Simulation summary

Fe₃N [C222₁, orthorhombic], (110) face, terminated by Fe over FeN / r2SCAN / vertical relaxation of surface iron (negative towards the centre of the slab) -0.32 Å
In₃GaSb₄ [I4̄2m, tetragonal], (110) face, terminated by InGaSb₂ over Sb, from the bulk band edges / HSE06 / valence band maximum below the vacuum level 4.84 eV
sulvanite Cu3NbS4 [P-43m], Cl on S's site, in the growth that favours it most / r2SCAN with HSE06 band edges / formation energy (charge +1, Fermi level at VBM) -0.17 eV / formation energy (charge 0, Fermi level at VBM) 1.54 eV / formation energy (charge -1, Fermi level at VBM) 4.13 eV
Li₂EuGeS₄ [I4̄2m, tetragonal], (100) face, terminated by 2 S over Li₂EuGe, from the bulk band edges / HSE06 / valence band maximum below the vacuum level 6.25 eV
schafarzikite-type NiSb₂O₄, (110) face, terminated by O over Sb and O, from the bulk band edges / r2SCAN+U / valence band maximum below the vacuum level 6.61 eV
AsS₂ [P2₁, monoclinic], N replacing S (NS), Wyck. 2a, frac. coords. 0.32 0.51 0.98, most defect-favoring growth limit / r2SCAN+rVV10 with HSE06 band edges / formation energy (charge +1, Fermi level at VBM) 3.61 eV / formation energy (charge 0, Fermi level at VBM) 3.21 eV / formation energy (charge -1, Fermi level at VBM) 4.08 eV
zinc blende SiGe, vacancy–Sb defect pair (VGe–SbSi), long-range-ordered alloy / r2SCAN (remark: Sb_Si–v_Ge(-1) can rearrange into a lower defect; Sb_Si–v_Ge can rearrange into a lower defect; v_Ge(-2) can rearrange into a lower defect) / complex binding energy for Sb_Si¹⁺ + Vac_Ge²⁻ ⇌ (Sb_Si–Vac_Ge)¹⁻ (positive if bound) 1.98 eV
GaAlSb₂ [R3m, rhombohedral], Si replacing Al (SiAl) / DD-RSH-CAM / donor level (1+/0) above Ev 1.16 eV / donor level (1+/0) below Ec 0.00 eV